Simulation summary

crystal	space group	theory	shear modulus (Hill average) [GPa]	Young's modulus (Hill average) [GPa]
Ge2Si2TaW	Cm	PET-OMAD-S (machine-learned potential)	130.0	314.1